Q: What does r2SCAN+U give for monoclinic Sc₂FeYO₆ [Pc, #7]?
A: The V/N is 11.6 Å³ per atom.

Q: What does r2SCAN+U+rVV10 give for TiCO3 [P21]?
A: The V/N is 11.4 Å³ per atom.

Task: estimate the r2SCAN+rVV10 result for rhombohedral BiAg₂IO₆ [R3̄, #148].
Answer: V/N 13.4 Å³ per atom

Task: estimate the r2SCAN result for monoclinic MoSrO₃ [C2/c, #15].
Answer: V/N 12.8 Å³ per atom

Q: What does r2SCAN+rVV10 give for monoclinic Bi₅SnMn₂La [P2₁/m, #11]?
A: The V/N is 28.9 Å³ per atom.

Q: What does HSE06 give for hexagonal WMnMg₂N₄ [P6₃/mmc, #194]?
A: The V/N is 9.3 Å³ per atom.

Task: estimate the r2SCAN result for triclinic AlMnBa₂N₃ [P1, #1].
Answer: V/N 21.5 Å³ per atom

Task: estimate the r2SCAN result for monoclinic Ti₂Cu₂O₅ [Cm, #8].
Answer: V/N 12.6 Å³ per atom